Computed values

FePtPdNi (#47), (010) biaxial strain, ε = -2.4% / GGA-PBE / magnetic moment 1.18 μB per atom
Ca₂CoAsO₆ (#12) / r²SCAN / magnetic moment 0.00 μB per atom
Ba₃LaFeO₆ (#167) / r²SCAN / magnetic moment 0.46 μB per atom
LuNi2C (P6222) / GGA-PBE / magnetic moment 0.00 μB per atom
NbMnC (#30) / GGA-PBE / magnetic moment 0.47 μB per atom
VOCl (#59) / HSE06+D3(BJ) / magnetic moment 0.67 μB per atom
SnSiCrO6 (R3), on the lattice of SnSiMoO6 / rev-vdW-DF2 / magnetic moment 0.22 μB per atom
Sr₂TiFeO₆ (#225), lattice parameters set to Sr₂RuFeO₆ values / HSE / magnetic moment 0.40 μB per atom
WVS₄ (#187), uniaxial strain ε = -1% along [11̄00] / PBE+D3(BJ) / magnetic moment 0.12 μB per atom
CrCo2Al (Fm-3m), +1.5% biaxial strain in the (111) plane / r²SCAN / magnetic moment 0.75 μB per atom; vs lab value: unstrained CrCo2Al (L2_1, Fm-3m): saturation moment per atom 0.375 μB (polycrystal, annealed 1200 K, 24 h)
BaLaFe4O7 (P63mc) / PBE+U / magnetic moment 0.54 μB per atom
DyPtBi (F-43m), +1% biaxial strain in the (001) plane / LDA (VWN) (remark: doubtful: the cells may be in different spin or electronic states, so their differences needn't come from the stated change) / magnetic moment 1.61 μB per atom
LuRhCo (#74), (001) biaxial strain, ε = +3% / GGA-PBEsol / magnetic moment 0.42 μB per atom
CrSBr, sheet, ΔL/L_0 = +2.4% along the in-plane direction orthogonal to a shortest lattice vector, other dimensions clamped / GGA-PBE / magnetic moment 1.00 μB per atom
PbRu₂ZrO₆ (#123) / DFT-LDA / magnetic moment 0.00 μB per atom
MnCl₂ (#12), shear strain of +4.5% between the [010] and [100] directions / DFT-LDA / magnetic moment 0.00 μB per atom
TiV₂RuO₆ (#146) / GGA-PBEsol / magnetic moment 0.40 μB per atom
Pt₂Co₂SiPd₃ (#6) / GGA-PBEsol / magnetic moment 0.55 μB per atom
MnP-type FeAs, (100) biaxial strain, ε = +0.75% / GGA-PBEsol / magnetic moment 0.00 μB per atom
Na₄CrO₄ (#2) / r²SCAN / magnetic moment 0.22 μB per atom
V₂SSe₃, sheet / PW91 / magnetic moment 0.27 μB per atom
Fe2Co4InSi (R-3m) / GGA-PBEsol / magnetic moment 1.34 μB per atom
CaCu5-type LaNi₅, under an applied pressure of 16 GPa / r²SCAN (remark: doubtful) / magnetic moment 0.25 μB per atom
CoV₂RuO₆ (#146), (0001) biaxial strain, ε = +2% / DFT-LDA / magnetic moment 0.30 μB per atom
Eu₃Au₁₄Bi (#156) / PBE+U / magnetic moment 1.17 μB per atom
GdPt₄P₆ (#15) / PBE+U / magnetic moment 0.67 μB per atom
MnRuPt₂Ni₄ (#25) / TPSS / magnetic moment 1.09 μB per atom
Li₂FeO₃ (#36) / r2SCAN+rVV10 / magnetic moment 0.00 μB per atom
Fe₄Ni (#166), under an applied pressure of 6 GPa / GGA-PBEsol / magnetic moment 1.05 μB per atom; vs lab value: Fe0.8Ni0.2 (alloy) at ambient pressure: saturation moment per atom 2.22 μB
Cr₃Si (#225), (110) biaxial strain, ε = +1% / revPBE (remark: doubtful) / magnetic moment 0.48 μB per atom
Mg₂Nb₂VO₈ (#15) / PBE+U / magnetic moment 0.00 μB per atom
Ni₃Fe₃Sn₂ (#187) / vdW-DF-C09 / magnetic moment 0.90 μB per atom